DFT results

HSE06-D3(BJ)//r2SCAN+rVV10 predicts that the ligand transfer F* + AlCl(CH3)2 → Cl* + AlF(CH3)2, which hands Cl to a top In atom (originally bonded to 6 F; already with 2 Cl in place of as many F) on InF₃(01-12) (periodic surface cell, 1.17 nm² in area) (remark: not checked against measurements) has an E_ads of the reactant prior to reaction (more negative = stronger binding) of -2.20 eV. r2SCAN predicts that the magnesium-tungsten pair (MgHf–WHf) in baddeleyite-type hafnium oxide (charge 0, atom: W with 7 O at 1.82 to 2.22 Å, part of the defect) has a ground-state Bader charge of W of 3.03 e. PBEsol on r2SCAN+rVV10 geometries predicts that a vacuum-separated Hf₀.₅Zr₀.₅O₂ (101) slab containing 6 cation planes and constructed from the tetragonal structure (space group P42/nmc) (indexed on a 3.6 × 3.6 × 5.2 Å cell, Hf and Zr in alternate planes, 1×2 cell, bare, doped with 2 La for Hf and 1 O vacancy per 90 Å² cell, dopants in the second cation layer at the face with the lower vacuum level before doping) (remark: not checked against measurements) has an energy of solution of lanthanum from hexagonal La₂O₃, forming monoclinic HfO₂ of -0.525 eV per La and a vacuum-level offset relative to its undoped value (high-E_vac face minus low-E_vac face, labelled prior to doping) of 0.77 eV. LAK on r2SCAN geometries gives ZnO (P63mc) with Ti on 1.39% of the Zn sites (5.9×10²⁰ cm⁻³) (periodic array of neutral dopants, at the undoped r2SCAN lattice, no spin-orbit coupling) (remark: not checked against measurements; the Fermi level is uncertain) a Fermi level position with respect to the conduction band edge (EF − Ec) of 1.154 eV. HSE06 predicts that La on Zr's site next to Si on Zr's site in monoclinic ZrO2 in P21/c (charge 0, spin 1/2, about C1 symmetry, nucleus: Si with 4 O at 1.63 to 1.69 Å, part of the defect, 3.07 Å from the atom with the most spin) (remark: a lower, rearranged state exists; the isotropic part lacks core polarization) has an isotropic hyperfine constant a(²⁹Si) of 9.68 MHz and an anisotropic ²⁹Si hyperfine constant b (A∥ = a + 2b) of -0.41 MHz. PBEsol on HSE06 geometries predicts that the phosphorus-scandium pair (PC–ScSi) in 4H-silicon carbide (4H polytype, charge +1, spin 1/2, on the quasi-cubic site of C and the quasi-cubic site of Si, about Cs symmetry, nucleus: Si with 4 C at 1.84 to 1.94 Å, 1.91 Å from the atom with the most spin) has a local spin population from Voronoi analysis of 0.007 electrons. rev-vdW-DF2 predicts that the reaction SiH2Cl2* → SiHCl2* + H* on Si-terminated PtSi(011) (axes b < a < c) precovered with 4.4 PF3 per nm² (slab area 1.58 × 10⁻¹⁴ cm² per cell) (remark: this method missed its lab check on clean surfaces' barriers; the layer has a lower arrangement that the search missed; the barrier may be too high, as the path starts above the reactants' lowest state; the layer rearranges into a higher form than its reference, and a lower one may exist; the search may have missed a lower arrangement of the layer) has an activation energy from the adsorbed reactant of 0.92 eV, an apparent activation barrier, referenced to the gas-phase reactant of 0.67 eV and an ETS(covered) − ETS(clean), both relative to the gas phase of 0.70 eV. r2SCAN ΔSCF on HSE06 geometries gives an O atom (bonded to 1 S at 1.62 Å and 2 Al at 1.81 to 1.95 Å; bonded to the added S; 3.8 Å into the amorphous Al2O3 from the interface) at an O vacancy with added S (charge +4; 5.3 Å into the amorphous Al2O3 from the interface) in a stack of amorphous Al2O3 on amorphous InGaZnO4 (remark: atoms' shifts narrowly missed their lab check; one small model of the interface; includes a wider rearrangement of the stack; atoms move off their sites; a final state kept from drawing electrons into an empty level) an O 1s CLS vs. the same atom with the defect absent of 3.62 eV. r2SCAN molecular dynamics predicts that one impact of a neutral 50 eV Ar atom on GaN(0001) with three Cl for every four top Ga atoms (incident along the normal, on a line that passes 1.65 Å from Cl 1.8 Å above the top and 1.91 Å from Cl 1.8 Å above the top, slab at 0 K) (remark: not checked against measurements; the total energy wasn't well conserved; one trajectory, not a mean) has a kinetic energy of the scattered Ar of 2.31 eV, a reflected Ar energy as a percentage of its incident energy of 4.6 %, a kinetic energy of the Cl2 (stretched, or already in pieces) ejected from the front of 2.21 eV and a rotational and vibrational kinetic energy of the Cl2 (stretched, or already in pieces) ejected from the front (as it comes clear) of 1.85 eV. B3LYP-D4/C-PCM predicts that the third intermediate in the aqueous cleavage of the Si-N bond of Si(NHSiH3)(NH2)2-NHSiH3 (a cluster model of silicon nitride) by HF with HCl (3 further explicit waters, etchant at 1 mol/L, its parts already together, associative path; at this point: adduct) has a d(Si–N) for the bond to the leaving group of 1.989 Å. harmonic transition-state theory on optB88-vdW//rev-vdW-DF2 gives the surface reaction AlH₃Br* → AlH₃* + Br* on aluminum-terminated D023-ZrAl₃(110) (remark: the same calculation in rev-vdW-DF2 missed its lab check on barriers) a log₁₀ of the forward rate constant kf (s⁻¹) at 200 °C of 11.5, a log₁₀ of the forward rate constant kf (s⁻¹) at 300 °C of 11.7, a log₁₀ of the forward rate constant kf (s⁻¹) at 400 °C of 11.8 and a log10 of the reverse rate constant in s⁻¹ at 300 °C, per site at unit coverages of 8.2. r2SCAN ΔSCF on r2SCAN+rVV10 geometries predicts that a Cl atom (bonded to 3 W of the surface; one of 2 alike) of reacted WCl6 (split into Cl4W (on W) and 2 × Cl (on W)) on clean W(110) surface (adsorbate coverage of 0.88 per nm²) (remark: its lab check passed, but had no case like this; other products may be lower) has a Cl 2p3/2 BE (vs. EF, one-point calibration to experiment) of 199.53 eV. transition-state theory on rev-vdW-DF2//r2SCAN+rVV10 gives the reaction C2H5* + H* → C2H6(g) (recombinative desorption) at two bonded surface atoms (Ga-C2H5 and As-H) on otherwise clean 2×2-reconstructed GaAs(111)A (slab model with a 1.66 nm² lateral cell) (remark: r2SCAN+rVV10 missed its lab check on barriers; a higher saddle may lie on the way) a log10(k/s⁻¹) at 400 °C of 3.8, a log10(k/s⁻¹) at 550 °C of 5.5 and a log10(k/s⁻¹) at 700 °C of 6.7. r2SCAN gives an O atom (bonded to 1 In and 2 Ga at 1.85 to 2.21 Å) in amorphous In-Ga-O with In:Ga = 1:2 (quenched sample no. 6, free of defects) (remark: such values missed their lab check; a learned potential made the glass) a NQCC C_Q for ¹⁷O of 5.15 MHz and an EFG tensor asymmetry of 0.46. r2SCAN+rVV10 predicts that a gain peak (mostly the Si-H stretch of SiH bonded to two Ge and Si) in the infrared difference spectrum (after less before, reacting groups only, field normal to the surface, 20 cm-1 line width) of the step AsH3(g) → AsH2* + H* (at the two atoms of one dimer (bare Si and bare Si)) on clean (001) surface of Si₀.₂₅Ge₀.₇₅, 2×1-reconstructed (computational cell 2.5 nm² in area) (remark: not checked against measurements; the product may have lower forms) has an increase in infrared intensity per cell (equivalent single line of the same height) of 15 km/mol. r2SCAN with a full core hole predicts that an O atom (neighbours Zn at 1.90 Å (which has 4 O), Zn at 2.01 Å (4 O), Zn at 2.03 Å (4 O), In at 2.29 Å (5 O); 3.36 Å from the defect) at an O vacancy (charge +2; the missing O was bonded to 2 In and 2 Zn; nearest metals In at 2.1 Å, Zn at 2.4 Å, In at 2.6 Å, Zn at 2.8 Å and Zn at 2.8 Å) in amorphous In-Ga-Zn oxide (In:Ga:Zn = 5:1:3) (1 eV broadening, energy scale calibrated to ZnO's measured peak) (remark: such values missed their lab check; a learned potential made the glass; includes a lasting rearrangement of the glass) has an O K-edge onset energy (σ = 0.25 Mb) of 531.64 eV, an O K-edge XAS intensity-weighted average energy (IWAE, 528–548 eV) of 538.53 eV, an energy of the 1st of 3 peaks in the oxygen K-edge X-ray absorption spectrum of 533.7 eV, an O K-edge XAS peak position (peak 2 of 3) of 536.9 eV and an energy of the 3rd of 3 peaks in the O K-edge XAS spectrum of 547.0 eV. PW6B95-D3(BJ)//ωB97X-D3(BJ) gives the O-atom transfer Mo(CH₂CHCHCH₂)₂(g) + N₂O(g) → MoO(CH₂CHCHCH₂)₂(g) + N₂(g) (remark: the same calculation in ωB97M-V missed its lab check on transition metals' reaction enthalpies) a 298 K reaction enthalpy of -390.7 kJ/mol. PBE0-D3(BJ) on r2SCAN+rVV10 geometries predicts that one Ar atom in non-crystalline SnO₂ (at the minimum-energy site of one simulation cell, centre 1.93 Å from the closest atom of the guest-free glass, closest contact Ar···O = 2.56 Å) (remark: not checked against measurements; a learned potential made the glass) has an insertion energy (from the gas phase, negative when bound) of 2.20 eV. r2SCAN+rVV10 predicts that the polar orthorhombic Pca21 phase of ZrO₂ with sulfur on 6.25% of the anion sites (fully relaxed Zr₃₂O₆₀S₄ supercell) has an average bond length of S of 2.554 Å. TASK on r2SCAN+rVV10 geometries gives an orthorhombic (Pca2_1) Hf₀.₅Zr₀.₅O₂(001) ferroelectric capacitor with W(110) electrodes at zero bias (8 cation planes thick, ordered alloy, bcc W strained to fit the film, abrupt single-domain model, polarization relative to cubic fluorite, Pt replacing the metal in the top electrode's first plane, P pointing toward the top interface) (remark: not checked against measurements; an electrode reconstructed) an electric field across the film thickness (negative when opposing the polarisation) of 8.5 MV/cm. PBEsol predicts that layered hexagonal (held flat) AlN with Zn on 16.7% of the cation sites and Zr on 16.7% of the cation sites (clamped to the wurtzite phase's (0001) plane at +3% biaxial strain, one quasi-random Al32Zn8Zr8N48 cell) (remark: not checked against measurements) has a relative energy with respect to the wurtzite film of 119.9 meV per formula unit. ωB97M-V//ωB97X-D3(BJ) predicts that the gas-phase dissociative electron attachment e⁻ + Mg(SiMe3)2 → Mg(SiMe3) + SiMe3⁻ (remark: not checked against measurements) has a thermochemical onset at 0 K of 1.45 eV. ωB97M-V/C-PCM//B3LYP-D4 predicts that splitting of Si(CH₃)(OH)₂–OSiH₃ (a cluster mimicking low-k organosilica) at the Si–O bond by H₃PO₄ under aqueous conditions (with 2 extra explicit water molecules and 1 M etchant, via an associative route) (remark: this method missed its lab check; the change with temperature is unreliable) has a log10 of the pseudo-first-order Eyring rate constant per bond in s⁻¹ at 80 °C and 1 mol/L etchant of -0.1 and a log10 of the pseudo-first-order Eyring rate constant per bond in s⁻¹ at 160 °C and 1 mol/L etchant of 0.6. r2SCAN gives wurtzite AlN with Ca on 8.33% of the cation sites and Ti on 8.33% of the cation sites ((0001) film at -2% biaxial strain, one quasi-random Al40Ca4Ti4N48 cell, uniform polarization reversal through the layered hexagonal structure) (remark: not checked against measurements) a ferroelectric switching barrier of 528.4 meV per formula unit, an energy of the switched state relative to the initial state, with the dopant sites unchanged of 14.5 meV per formula unit and a spontaneous polarization Ps (half the switched charge along c) of 136.5 μC cm⁻². r2SCAN gives the carbon-carbon pair (CS–CS) in molybdenite (molybdenum disulfide) in P6₃/mmc, hexagonal (2H polytype, at the measured lattice, charge -1, D3h symmetry, local vibrational mode: the 3rd highest of 5, shared by the defect's C and C, 2-fold degenerate) a fraction of the mode's kinetic energy on one of the two C atoms of the defect of 0.49 and a fractional contribution to the mode's kinetic energy from the defect's other carbon atom of 0.49. rev-vdW-DF2 gives an ordered monolayer of the alcohol C18H38O (R-OH → RO* + H*, R = octadecyl, H* on a surface anion) on unpassivated (10-10) face of wurtzite ZnO (3-molecule cell, 4.47 molecules/nm²) (remark: protons moved, so the layer isn't quite the equation's product) a gauche defect count of the molecular tails of 0 per cell, a mean molecule–substrate bond count of 1 per molecule and an average O–Zn bond length (molecule–surface) of 1.97 Å. PBEsol predicts that the band of the rock of CH3 bonded to C (mixed with the C-C stretch of CH3 bonded to C; the 3rd highest in wavenumber of 3 such; one mode per cell) at the reacting site after the step O-H* + SiMe3(NEt2) → O-SiMe2(NEt2)* + CH4 on α-cristobalite SiO2(101) with 4.9 single silanols per nm² (1.6 nm² cell) (remark: not checked against measurements; the product may have lower forms) has an IR band intensity per simulation cell (electric field along the surface normal) of 1.8 km/mol. r2SCAN gives an O atom (neighbours Ga at 1.84 Å (which has 4 O), Zn at 1.90 Å (4 O), Zn at 1.96 Å (4 O); 3.99 Å from the defect) at an O vacancy holding two H (charge 0; as two H on metals; the missing O was bonded to 4 Zn; nearest metals Zn at 1.6 Å, Zn at 2.1 Å, Zn at 2.1 Å, Zn at 2.7 Å and Zn at 3.5 Å) in amorphous Ga-Zn-O with Ga:Zn = 1:5 (remark: not checked against measurements; a learned potential made the glass; includes a lasting rearrangement of the glass; with the core hole its sign may differ) an initial-state O 1s binding energy relative to the average for oxygen in the defect-free film of -0.03 eV and an initial-state O 1s core-level binding energy shift relative to the same atom in the defect-free structure of -0.56 eV. B2GP-PLYP-D3(BJ)//ωB97X-D3(BJ) gives gaseous ScEt3 (name: triethylscandium) (remark: not checked against measurements) a vertical ionization energy of 7.77 eV, an IP_ad of 7.09 eV, an adiabatic electron affinity (AEA) for forming the rearranged anion of 0.37 eV and a vertical electron detachment energy of the rearranged anion of 0.76 eV. PBEsol on r2SCAN geometries gives interstitial Rh in amorphous Ta₂O₅ (mean over the most stable site of each cell) (remark: not checked against measurements; a learned potential made the glass) a (+3/+1) level relative to the valence band maximum of 1.65 eV and a (+1/-1) level relative to the valence band maximum of 2.34 eV. ωB97M-V/SMD//B3LYP-D4 predicts that the intermediate in the aqueous cleavage of the Ge-Ge bond of Ge(GeH3)3-GeH3 (a cluster model of germanium) by OH⁻ with N(CH3)4⁺ (3 further explicit waters, etchant at 1 mol/L, its parts already together, direct path with no adduct; at this point: with the bond broken and a new group on the center) has a net atomic charge of the germanium centre from intrinsic atomic orbitals of 0.43 e, an IAO charge on the leaving Ge of -0.40 e and a Wiberg index of the Ge–O bond just formed of 0.71. r2SCAN+rVV10//rev-vdW-DF2 predicts that the reaction MoCp(CO)2(NO)* → MoCp(CO)(NO)* + CO* on Mo(110) precovered with 4.6 NH per nm² (slab area 1.75 × 10⁻¹⁴ cm² per cell) (remark: the same calculation in rev-vdW-DF2 missed its lab check on clean surfaces' barriers; an adsorbed state may be short-lived) has an activation energy from the adsorbed reactant of 0.45 eV.